Calculated properties

We ran r²SCAN, against HSE06's band edges on Liᵢ in Ba₃SrSi₈O₈N₈ (#1) and found that its donor level below the CBM is 0.22 eV and its ionization energy of the deepest defect level, measured from the nearer band edge is 0.22 eV.

When Cd4TeSe3 (Pmm2) is calculated with DD-r²SCANH with spin-orbit coupling, the DD-r²SCANH E_g(min. direct) − E_g(fundamental) is 0.00 eV.

When magnesium titanium vanadium oxide (Mg₇TiV₈O₁₆) (#2) is calculated with HSE06, the maximum local moment m_max is 2.18 μB, the magnetization is 0.00 T and the energy gain of the FM state over the most stable alternative spin configuration is -288 meV per magnetic atom.

We ran r2SCAN on the (001) facet of CaB₂O₄(I) and found that its surface formation energy is 0.44 J/m².

When the (321) facet of osmium germanide (Os₃Ge₇) (#229) is calculated with r2SCAN, the work function is 4.55 eV.

When lanthanum bismuth oxide (La₄Bi₂O) (#107) is calculated with r²SCAN+rVV10, the ΔH_f is -1.64 eV atom⁻¹.

When BaAg₅ intermetallic (#191) is calculated with PBEsol, the incompressibility is 71 GPa.

When the (011) facet of V₂Cu intermetallic (#71) is calculated with r2SCAN, the work function is 3.57 eV.

We ran r²SCAN+rVV10 on Ag3BiSe2S2 (C2) and found that its magnetic moment is 0.00 μB/atom.

We ran r2SCAN on Nb2Cu (I4/mmm) and found that its crystallographic density D_x is 8.60 g cm⁻³, its signed distance to the hull of all other phases (positive above) is 183 meV per atom, its E_coh is 5.41 eV atom⁻¹ and its total density of states (TDOS) at E_F is 0.64 per eV per atom.

We ran r2SCAN on a (0001)-oriented α-Ta₂C surface and found that its surface formation energy is 3.13 J/m².

When hafnium fluoride (Hf₃₆F) (#164) (no spin) is calculated with r2SCAN, the crystallographic density D_x is 13.18 g cm⁻³, the E_coh is 6.32 eV atom⁻¹ and the total density of states (TDOS) at E_F is 0.612 per eV per atom.

When the (011̄2) facet of TiRhZn intermetallic (#164) is calculated with r2SCAN, the surface formation energy is 1.84 J/m².

We ran r²SCAN+rVV10 on the (001) facet of lithium calcium titanium oxide (Li₂CaTiO₄) (#121) and found that its electron affinity χ from a semilocal functional is 0.33 eV and its semilocal ionization energy is 5.27 eV.

When the (0001) surface of Hf5Ge3B (P63/mcm) is calculated with r2SCAN, the surface formation energy is 2.04 J/m².

When YHTe (P-6m2) is calculated with HSE06, the computed E_g is 2.25 eV.

When the (001) surface of Sr2HfO4 (P42/ncm) is calculated with the study of adsorption in HSE06 (starting from r²SCAN's structures), the energy of fluorine adsorption with the Heyd–Scuseria–Ernzerhof (HSE06) functional is 0.81 eV.

We ran PBEsol on Co2ZnSi (P4/mmm) and found that its atomic volume is 10.8 Å³/atom.

We ran r2SCAN on LaCu₄Al intermetallic (#65) and found that its magnetic moment is 0.00 μB/atom.

When rutile GeO2 (P42/mnm) is calculated with r²SCANh, the computed E_g^dir is 3.66 eV, the crystallographic density D_x is 6.30 g cm⁻³ and the signed distance to the hull of all other phases (positive above) is -498 meV per atom. Experiment gives GeO2 (P42/mnm) a band gap of 4.68 eV (rutile) and a density of 6.24 g/cm³ (tetragonal).

We ran r2SCAN on cesium barium iodide (Cs₄BaI₆) (#167) and found that its ΔH_f is -1.87 eV atom⁻¹.

When tetragonal Nb₅Ge₃ is calculated with r2SCAN, the elongation of the equilibrium crystal shape is 1, the flatness of the Wulff construction is 1.17, the area fraction of the dominant facet family in the Wulff shape is 31.7 %, the Wulff-shape surface energy Σγ_hkl A_hkl/ΣA_hkl is 2.09 J/m², the formation energy of a 5 nm nanoparticle is -0.273 eV atom⁻¹ and the sphericity of the equilibrium crystal shape is 0.97.

We ran HSE06 on cadmium zinc sulfide (CdZnS₂) (#115) and found that its computed E_g is 2.54 eV.

When Hᵢ in Ag₂HgSnTeS₃ (#8) is calculated with the study of a defect (r²SCAN+rVV10, against HSE06's band edges), the formation energy of the defect with the Fermi level at mid-gap, under growth conditions that favour it is 0.84 eV.

When a (0001)-oriented Ba₂SrTeO₆ surface (#148) is calculated with r2SCAN, the surface formation energy is 1.08 J/m².

We ran RPBE on the (001) facet of vanadium tungsten manganese boride (VW₂MnB₄) (#25) (remark: on the second side of (001), next to B and W) and found that its RPBE dissociative adsorption energy of N₂ (adjacent fragments) is -0.32 eV.

We ran r2SCAN on aluminum hafnium nitride (Al₂Hf₅N₃) (#166) and found that its ΔH_f is -1.31 eV atom⁻¹.

When MoS₇F₄₈ (#229) is calculated with rev-vdW-DF2, the atomic volume is 15.0 Å³/atom.

We ran r2SCAN on V_Ba[0] in BaPO₃F (#14) and found that its change in total supercell magnetisation on introducing a vacancy is 2 μB.

When the (0001) facet of Zn₄Al intermetallic (#166) is calculated with r2SCAN (remark: on (0001), next to Zn), the r2SCAN CO₂* dissociation barrier is 1.31 eV, the r2SCAN activation energy for CO₂ dissociation from the gas phase is 1.236 eV, the DFT-r2SCAN energy of side-by-side CO₂ dissociation products is 0.50 eV and the E_TS for CO₂ dissociation in r2SCAN is 1.24 eV.

We ran PBEsol on NiGa7Al8Sb16 (P1) and found that its crystallographic density D_x is 4.94 g cm⁻³, its signed distance to the hull of all other phases (positive above) is 74 meV per atom and its total density of states (TDOS) at E_F is 0.31 per eV per atom.

We ran RPA, on RPBE's structures on the (103) surface of MgRuGa (I4mm) (sites: 2) and found that its RPA adsorption energy of CO is -1.94 eV.